Simulation summary

ordered Mg0.5Zn0.5O in Cmmm (at 3 GPa) was studied in DFT-PBEsol, where its calculated E_g equals 1.98 eV. Measurements on Mg0.5Zn0.5O (alloy) find a band gap of 4.5 eV (film).
Within DFT-HSE06, K2PF5 in I4mm is found to have a calculated E_g of 6.41 eV.
CaFe2As2 in P-3m1 was studied in DFT-HSE06 (remark: not the ground state), where its calculated E_g equals 0.00 eV.
Within RS-DDH, SrMg2Ti2O7 in Imm2 (-2% uniaxial strain along [100]) is found to have a calculated E_g of 4.38 eV.
MgZn2AsClI2 in Pm was studied in BEEF-vdW, where its calculated E_g equals 1.64 eV.
CaPbF6 in Fm-3m (at 8 GPa) was studied in SCAN+rVV10, where its calculated E_g equals 5.08 eV.
Within DFT-r2SCAN, Mg3RhGa2 in Immm (-1% uniaxial strain along [100]) is found to have a calculated E_g of 0.00 eV.
Within DFT-HSE06, AlO in I4/mmm is found to have a calculated E_g of 3.66 eV.
A15 Ta3Au in Pm-3n (-1% biaxial strain in the (001) plane) was studied in TM, where its calculated E_g equals 0.00 eV. As measured, unstrained Ta3Au (A15, Pm-3n) has a band gap of 0 eV (a metal, no gap).
Within r2SCAN+rVV10, SnSi2P3 in P1 is found to have a calculated E_g of 0.48 eV.
Within DFT-HSE06, AuGaSe2 in I-42d is found to have a calculated E_g of 0.25 eV.
LaZnSi in I4_1md was studied in DFT-HSE06, where its calculated E_g equals 0.00 eV.